With RPBE on r2SCAN geometries, we obtain for one impact of a neutral 25 eV O atom on a-SiO2 surface model carrying 1.4 free OH per square nanometre (incident along the normal, aimed at a point 0.1 Å from the highest Si atom, on a line that passes 1.28 Å from O at the top and 1.96 Å from H 0.1 Å above the top, slab at 0 K, at the moment of the greatest force on the projectile) (remark: not checked against measurements; one trajectory, not a mean; a learned potential made the glass) a potential energy U, with U = 0 for the slab at rest and the projectile infinitely far away of 17.34 eV.